Calculated properties

the Sr-ended SrHfO3(010) (orthorhombic perovskite type)–Rh(001) interface was studied in r2SCAN+rVV10, where its interlayer distance at the interface equals 2.26 Å. Within HSE06 + spin-orbit coupling, the junction between Si and Si0.75Ge0.25, strained to Si0.25Ge0.75 (110) is found to have a CBO (Si0.75Ge0.25 − Si) of 0.139 eV, a VBO (Si − Si0.75Ge0.25) of -0.131 eV, a calculated band gap Eg of Si of 0.909 eV and a calculated band gap Eg of Si0.75Ge0.25 of 0.917 eV. Experiment gives the interface of Si with Si0.75Ge0.25 a conduction band offset of 20 meV (Si0.75Ge0.25's edge is the higher, film, SiGe compressively strained on unstrained Si, type II, heavily doped, uncertainty at least 60 meV, X-ray photoelectron spectroscopy) and a valence band offset of 180 meV (Si0.75Ge0.25's edge is the higher, film, strained, on unstrained Si (y = 0), error 60 meV, in situ x-ray photoemission). a-HfO2 with a Ba3Ga overlayer was studied in r2SCAN with HSE06 band edges (remark: a learned potential made the glass; doubtful), where its p-type barrier height equals 4.609 eV. a trigonal Sb2Te(0001)/fcc Pd(111) junction was studied in r2SCAN+rVV10, where its ideal work of separation equals 2.21 J/m^2, its shortest interfacial contact distance equals 2.48 Å and its Φ(Sb2Te) − Φ(Pd) equals -1.25 eV.